DFT results

Within r2SCAN, tetragonal Al4PdIr3 (#123) is found to have an abs(CQ) for Al of 1.91 MHz and a highest nuclear quadrupole resonance frequency of aluminum of 0.511 MHz.
Within r2SCAN, hexagonal Fe4HfB (#191) is found to have a density of states at the Fermi level with spin-orbit coupling of 0.48 per eV per atom and a cohesive energy with SOC of 5.28 eV atom⁻¹.
Within r2SCAN, triclinic SnPdAg2F8 (#2) is found to have a ΔEf of -1.9 eV atom⁻¹.
orthorhombic Hg3SeS2 (#36) was studied in r2SCAN+rVV10, where its real part of the dielectric constant at a wavelength of 633 nm equals 8.4 and its imaginary dielectric function ε2(633 nm) equals 3.2.